compound; functional; remark; electron barrier [eV]; hole barrier [eV]
hexagonal NbN(101̄2)/LaP(100) interface; r2SCAN+rVV10 with HSE06 band edges; this method failed a lab check: a barrier's change between two metals on one substrate; -0.41; 0.49
Si(100) covered by Ir₂Si, with segregated Y; r2SCAN with HSE06 band edges; this method failed its lab check; 0.69; 0.43